[r2SCAN ΔSCF on r2SCAN+rVV10 geometries] Ru(0001) surface with a monolayer of hydrogen adsorbed at fcc hollow sites, C atom (in C11H24N3Zr, which has no bond to the surface; bonded to 3 H and N; C-N 1.44 Å) of reacted ZrCp(NMe2)3 (turned into C11H24N3Zr (with H from the slab, with no bond to the surface)), 0.99 nm⁻² coverage (remark: not checked against measurements; other products may be lower): initial-state part of the C 1s shift (relative to C bonded to 3 H and N in gaseous ZrCp(NMe2)3, after adding the adsorbate-free surface's work function) = 1.98 eV
[r2SCAN ΔSCF on r2SCAN+rVV10 geometries] Ir(111) surface with a 1/4 ML (2×2) oxygen overlayer in fcc hollow sites, C atom (bonded to 3 H and C; one of 2 alike) of intact adsorbed iPrOH, 0.98 nm⁻² coverage (remark: not checked against measurements): initial-state part of the C 1s shift (relative to C bonded to 3 H and C in gaseous iPrOH, after adding the adsorbate-free surface's work function) = 1.19 eV
[r2SCAN ΔSCF on r2SCAN+rVV10 geometries] clean Al(111), C atom (bonded to 3 H and C; one of 2 alike) of intact adsorbed acetylacetone (enol), 0.91 nm⁻² coverage (remark: not checked against measurements): initial-state part of the C 1s shift (relative to C bonded to 3 H and C in gaseous Hacac, 1.50 Å from its heavy neighbour, after adding the adsorbate-free surface's work function) = 0.23 eV
[r2SCAN ΔSCF] monoclinic ZrO2 in #14, Si–C complex (Si_Zr–C_O), charge -2, on the O site with 4 Zr at 2.15 to 2.27 Å, atom: C with 1 Si at 1.81 Å and 3 Zr at 2.24 to 2.25 Å, part of the defect (remark: such values missed their lab check): initial-state part of the C 1s shift (relative to interstitial C at charge +4) = -9.99 eV
[r2SCAN ΔSCF on r2SCAN+rVV10 geometries] bare AlN(10-10) surface, C atom (in CF; bonded to F, and to N and Al of the surface) of reacted CF2 (split into CF (on Al and N) and F (on Al)), 1.08 nm⁻² coverage (remark: not checked against measurements; other products may be lower): initial-state part of the C 1s shift (relative to C bonded to 2 F in gaseous CF2) = -2.34 eV
[r2SCAN ΔSCF on r2SCAN+rVV10 geometries] bare TiN(100), C atom (bonded to 3 H and C) of intact adsorbed SiMe3(OEt), coverage 0.86 per nm² (remark: not checked against measurements): initial-state part of the C 1s shift (relative to C bonded to 3 H and C in gaseous SiMe3(OEt), after adding the adsorbate-free surface's work function) = 0.72 eV
[r2SCAN ΔSCF on r2SCAN+rVV10 geometries] clean Mo(110), C atom (bonded to 3 H and C; one of 3 alike) of intact adsorbed (2,4-dimethylpentadienyl)(ethylcyclopentadienyl)ruthenium, 0.89 nm⁻² coverage (remark: not checked against measurements; partly dissociated, with a bond stretched by over 18%): initial-state part of the C 1s shift (relative to C bonded to 3 H and C in gaseous Ru(EtCp)(dmpd), 1.52 Å from its heavy neighbour, after adding the adsorbate-free surface's work function) = 1.47 eV
[r2SCAN ΔSCF on r2SCAN+rVV10 geometries] bare W(110), C atom (bonded to 3 H and Si; one of 3 alike) of intact adsorbed SiMe3(OMe), coverage 0.88 per nm² (remark: not checked against measurements): initial-state part of the C 1s shift (relative to C bonded to 3 H and Si in gaseous SiMe3(OMe), after adding the adsorbate-free surface's work function) = 1.63 eV
[r2SCAN ΔSCF on r2SCAN+rVV10 geometries] bare Rh(111), C atom (in C5H5Mg; bonded to H, 2 C and Mg; one of 5 alike) of reacted MgCp2 (split into C5H5Mg (on Rh) and C5H5 (on Rh)), coverage 1.01 per nm² (remark: not checked against measurements; other products may be lower): initial-state part of the C 1s shift (relative to C bonded to H, 2 C and Mg in gaseous MgCp2, after adding the adsorbate-free surface's work function) = 0.87 eV
[r2SCAN ΔSCF on r2SCAN+rVV10 geometries] dimerized Si(100) (2×1) with a monolayer of H, one on each dimer atom, C atom (in CH3Zn; bonded to 3 H and Zn) of reacted ZnMe2 (split into CH3Zn (on Si) and CH3 (on Si)), 0.85 nm⁻² coverage (remark: not checked against measurements; other products may be lower): initial-state part of the C 1s shift (relative to C bonded to 3 H and Zn in gaseous ZnMe2) = 0.51 eV
[r2SCAN ΔSCF on r2SCAN+rVV10 geometries] clean NiSi(010) (Pnma setting, b the shortest axis), C atom (bonded to 3 H and C) of intact adsorbed EtOH, 0.89 nm⁻² coverage (remark: not checked against measurements; the thin slab distorts; the surface is metastable, as it has a lower form): initial-state part of the C 1s shift (relative to C bonded to 3 H and C in gaseous EtOH, after adding the adsorbate-free surface's work function) = 1.47 eV
[r2SCAN ΔSCF on r2SCAN+rVV10 geometries] α-cristobalite SiO2(101) slab with single (Q3) silanols at a coverage of 4.9 nm⁻², C atom (in C6H20HfLaN3O2; bonded to 3 H, N and La) of the adsorbed product of the step La-O-H* + Hf(NMe2)4 → La-O-Hf(NMe2)3* + HNMe2 (earlier: LaCp3 binds at O-H and loses Cp as CpH, then H2O replaces the grafted group's Cp with OH, releasing CpH (twice)), 0.61 nm⁻² coverage (remark: not checked against measurements; the product may have lower forms): initial-state part of the C 1s shift (relative to C bonded to 3 H and N in gaseous Hf(NMe2)4) = 1.36 eV